8H-ZnS | DFT-HSE06 | theoretical band gap E$_{g}$: 3.41 eV; vs experiment: band gap = 3.83 eV (8H)
monoclinic ordered Rb$_{0.5}$Cs$_{0.25}$K$_{0.25}$AgS (C2/m), biaxially strained by +2% in the (100) plane | DFT (LDA) | theoretical minimum direct band gap: 0.329 eV
rhombohedral GaIrSrBa (R3m) | DFT-r2SCAN (remark: doubtful) | Drude ħω_p (c-axis component): 1.190 eV | product of resistivity and electron mean free path along the c direction: 84.49 10⁻¹⁶ Ω m²
orthorhombic Al$_{3}$La$_{2}$C (Imm2) | PET-OMAD-S (machine-learned potential) | formation energy: -0.16 eV/atom
Sr2AgCuSe4 (C2/m) | DFT-HSE06 | theoretical minimum direct band gap: 1.059 eV
KZnSb (F-43m) | DFT-r2SCAN | volumetric mass density: 4.495 g/cm3 | nearest-neighbor distance averaged over all atoms: 3.005 angstrom | length of lattice vector a: 6.940 angstrom | mean K-site bond distance (CN = 4): 3.005 angstrom
SrLu2Se4 (Fd-3m) | DFT-PBEsol (remark: without LO-TO splitting) | highest Γ-point phonon frequency: 196 cm⁻¹
ZrNi4Ag (F-43m), +2.4% biaxial strain in the (001) plane | DFT-PBEsol | product of resistivity and electron mean free path along the c direction: 11.86 10⁻¹⁶ Ω m² | strain energy per atom: 13.57 meV/atom | half-trace of the in-plane stress tensor (compression negative): 6.790 GPa
tetragonal PbS$_{2}$ (I4/mcm) | DFT-HSE06 | theoretical minimum direct band gap: 1.402 eV
monoclinic Pd$_{2}$Mn (C2/m) | WC (remark: not the ground state) | mean atomic volume: 14.5 A^3/atom
trigonal Al$_{2}$Cd$_{2}$S$_{2}$Se$_{3}$ (P-3m1) | PET-MAD-S 1.6+D3(BJ) (machine-learned potential) | elastic tensor component C$_{44}$: 14.47 GPa | Voigt-Reuss-Hill Poisson ratio ν$_{VRH}$: 0.293
K2NaIrH6 (Fm-3m), -0.8% biaxial strain in the (110) plane | DFT-HSE06 | theoretical minimum direct band gap: 3.916 eV